F occupying the oxygen site in a-Ga$_2$O$_3$, site: O, original coordination: 3 Ga (1.86, 1.86, 1.89 Å), Fermi level: CBM, reference states: ½F$_2$ and ½O$_2$ | DD-PBE0 (remark: a learned potential made the glass; not checked against measurements; one site in one model; may include the glass's own relaxation) | E$_f$ (q = +1): 1.30 eV | E$_f$ (q = -1): 0.18 eV
amorphous 1:3:2 indium-gallium-zinc oxide, O atom (bonded to 2 Ga and 1 Zn; 3.71 Å from the defect) at interstitial H (charge -1; as H on metal; nearest metals Zn at 1.8 Å, In at 1.8 Å, Ga at 2.6 Å, Zn at 2.9 Å and Zn at 3.0 Å) | HSE06 on r2SCAN geometries (remark: such values missed their lab check; a learned potential made the glass; usually not the lowest form at this charge) | ¹⁷O NMR quadrupolar coupling parameter C_Q: 5.19 MHz
alpha-gallium mononitride, N-site Sb (SbN), M$_{tot}$ = 1 μ_B at q = +1, M$_{tot}$ = 0 μ_B at q = 0 | HISS (remark: such values missed their lab check) | free-to-bound emission linewidth at 0 K (electron capture in charge state +1): 0.42 eV | luminescence band width at 0 K for capture of a hole by the defect with charge 0: 0.39 eV
an isolated pair of neutral F and Te atoms, lowest electronic state found, head-on collision, by centre-of-mass energy | scalar-relativistic r2SCAN (remark: not checked against measurements) | internuclear separation at closest approach for E = 1000 eV: 0.4871 Å | internuclear separation at closest approach for E = 3000 eV: 0.3194 Å
Ni(cyclo[CCHCHCHCH]) adsorbed on Al/Ni-terminated NiAl(110) precovered with 1.8 Ni(Cp) per nm², surface cell area 1.64 nm² | optB88-vdW//rev-vdW-DF2 (remark: the same calculation in rev-vdW-DF2 missed its lab check on clean surfaces) | formation energy w.r.t. Ni(s) + CH$_4$(g) + H$_2$(g): 6.25 eV
the gas-phase dissociation Fe(C2H4)(CO)3⁺ → Fe(CO)3 + C2H4⁺ | ωB97M-V//ωB97X-D3(BJ) (remark: not checked against measurements; far from the other functionals; a ground state's spin is unsure) | ΔE of dissociation at 0 K: 4.88 eV
interstitial hydrogen in amorphous indium gallium zinc oxide (In:Ga:Zn = 10:1:1), per-site values, averaged | HSE06 + transition-state theory with r2SCAN prefactors (remark: a learned potential made the glass; not checked against measurements; in r2SCAN it would probably ionise first at some sites) | base-10 logarithm of the transition-state-theory rate (per second) of the lowest-barrier H hop between metal neighbors, q = -1, 100 °C: 1.9 | base-10 logarithm of the transition-state-theory rate (per second) of the lowest-barrier H hop between metal neighbors, q = -1, 250 °C: 5.1 | base-10 logarithm of the transition-state-theory rate (per second) of the lowest-barrier H hop between metal neighbors, q = -1, 400 °C: 6.9
interstitial H in non-crystalline In-Ga oxide of metal ratio In:Ga = 1:5, -1 charge state, H–Ga bond length 1.53 Å, shortest H···O distance 2.37 Å | r²SCAN (remark: a learned potential made the glass; this method's wavenumbers just missed their lab check) | highest H vibrational frequency in the harmonic approximation: 2073 cm^-1 | net Bader charge of H: -0.37 e
Ru(10$\bar{1}$0) (clean surface), reaction SiMe3(NMe2) → C5H14NSi* + H* (by C-H scission; SiMe3(NMe2) = (dimethylamino)trimethylsilane), in-plane cell area 0.92 nm², pressure of the gas 10 Pa | transition-state theory on optB88-vdW//r2SCAN+rVV10 (remark: r2SCAN+rVV10 missed its lab check on sticking probabilities; its electronic state is in doubt; r2SCAN+rVV10's magnetism here may be an artefact) | activation energy for reaction out of the adsorbed state from the Arrhenius equation at 250 °C: 0.30 eV | log10(k/s⁻¹) from the adsorbed state at 250 °C: 9.8 | log10 of the backward rate constant (s⁻¹) at 250 °C: 4.5 | log10 of the reactive sticking coefficient at 250 °C: 0.0
sapphire (aluminum(III) oxide), H–H defect pair (H$_\text{i}$–H$_\text{i}$), charge 0, Ci symmetry, local vibrational mode: the highest of 5, mainly a stretch of H-H | r²SCAN | ν$_{anh}$(0→1) of the uncoupled mode: 4543 cm^-1 | first-overtone band position including anharmonicity: 8891 cm^-1 | anharmonic fundamental wavenumber with deuterium substituted for both hydrogen atoms: 3255 cm^-1 | hydrogen-to-deuterium ratio of anharmonic vibrational wavenumbers: 1.396 | relative anharmonic correction to the harmonic frequency: -4.2 %
ferroelectric orthorhombic hafnium(IV) oxide, O vacancy (VO), charge -1, spin 1/2, on the O site with 4 Hf at a mean 2.18 Å, about C1 symmetry, nucleus: O with 3 Hf at 2.01 to 2.18 Å, 2.18 Å from the atom with the most spin | HSE06 (remark: the electron may be partly the host's own) | ¹⁷O hyperfine coupling (A$_{xx}$ + A$_{yy}$ + A$_{zz}$)/3: -14.0 MHz | ¹⁷O axial hyperfine parameter b with A∥ = a + 2b: -3.84 MHz | ¹⁷O quadrupole coupling constant: 1.95 MHz | asymmetry parameter of the electric-field-gradient (EFG) tensor: 0.49 | spin density integrated over the atom's Voronoi cell: 0.056 electrons | spin-up minus spin-down s occupation in the atom's PAW sphere: 0.002 electrons
silicon (100) surface, 2×1 dimer reconstruction, with one hydrogen atom on each dimer atom, reaction Si-H* + Ru(EtCp)(dmpd) → Si-Ru(EtCp)* + Hdmpd (Ru(EtCp)(dmpd) = (2,4-dimethylpentadienyl)(ethylcyclopentadienyl)ruthenium), in-plane cell area 1.18 nm², pressure of the gas 10 Pa | transition-state theory on rev-vdW-DF2//r2SCAN+rVV10 (remark: this method missed its lab check on sticking probabilities; crowded by its periodic images) | log10 of the site-normalized net reaction rate in s⁻¹ at 150 °C, with competing channels neglected: -11.8 | log10 of the site-normalized net reaction rate in s⁻¹ at 250 °C, with competing channels neglected: -9.6 | log10 of the site-normalized net reaction rate in s⁻¹ at 350 °C, with competing channels neglected: -8.2 | log10 of the site-normalized net reaction rate in s⁻¹ at 450 °C, with competing channels neglected: -7.1